hydroxyl-covered (0001) face of alpha-Al2O3 bearing 15.3 bridged OH groups per square nanometre, O atom (in a molecule with no bond to the surface; bonded to H and O; accepting an H bond from O) of intact adsorbed H2O2, adsorption density 0.73 nm⁻² by r2SCAN ΔSCF on r2SCAN+rVV10 geometries -> O 1s core-level shift excluding final-state screening, relative to the same line of the substrate 3.65 eV